First-principles data

wurtz-stannite Cu<sub>2</sub>HgSiSe<sub>4</sub>, Ge<sub>Si</sub>, 1 in 4
functional: DFT-HSE06
remark: doubtful: it includes the strain energy of another functional's geometry
substitution energy: 0.52 eV

rhombohedral Al4C3, Bi substituting for Al (site 1 of 2), 1 in 28
functional: DFT (LDA)
remark: doubtful: it includes the strain energy of another functional's geometry
substitution energy: 6.77 eV

tetragonal lead(II,IV) oxide, Fe<sub>Pb</sub> (3-fold site), 1 in 12
functional: DFT-PBEsol
substitution energy: 1.02 eV

AgCuNiSn (Ama2), Pd substituting for Cu, 1 in 8
functional: DFT-r2SCAN
substitution energy: -0.83 eV

ordered Hf<sub>1.5</sub>Zr<sub>1.5</sub>CN<sub>2</sub> (P3m1), O<sub>C</sub> (next to 6 Zr), 1 in 6
functional: DFT-PBEsol
substitution energy: -3.66 eV

pyrite-type palladium pernitride, Be<sub>Pd</sub>, 1 in 8
functional: DFT-PBEsol
remark: doubtful
substitution energy: -0.52 eV

1T-vanadium diselenide, Bi<sub>Se</sub>, 1 in 18
functional: r2SCAN+D3(BJ)
remark: doubtful: the cells may differ in a second way, such as a distortion that only some of them made, so their differences needn't come from the stated change
substitution energy: 1.14 eV

V4Mo3 (R-3m), Ti substituting for V (site 1 of 2), 1 in 16
functional: DFT-HSE06
substitution energy: 0.48 eV

ordered Cd<sub>0.5</sub>Hg<sub>0.5</sub>Se<sub>0.5</sub>Te<sub>0.5</sub> (P-4m2), S<sub>Te</sub> (next to 4 Hg), 1 in 8
functional: SOGGA11
substitution energy: 0.25 eV

Ti<sub>2</sub>CSi MAX phase, Bi<sub>Si</sub>, 1 in 8
functional: DFT-PBEsol
substitution energy: 1.41 eV

Ag<sub>2</sub>SnSe<sub>3</sub> (Fdd2), Mn<sub>Ag</sub> (site 1 of 3), 1 in 8
functional: DFT (LDA)
remark: doubtful: it includes the strain energy of another functional's geometry
substitution energy: 0.14 eV

Fe<sub>2</sub>CoGaC (P2/m), B<sub>C</sub>, 1 in 6
functional: r2SCAN+rVV10
remark: doubtful: it includes the strain energy of another functional's geometry
substitution energy: 0.04 eV